## β-carborundum, Cr-on-Si substitution, charge state +2, free-carrier scattering neglected, defect concentration 1 × 10²⁰ cm⁻³
PBEsol (partly with r2SCAN force constants) + T-matrix and Boltzmann transport results
remark: the same calculation in r2SCAN missed its lab check on dopants that give free carriers; may not be converged in the phonon mesh; from a small supercell, whose images affect the defect strongly
lattice thermal conductivity κL at 300 K in the mass-only approximation for defect scattering: 325 W/mK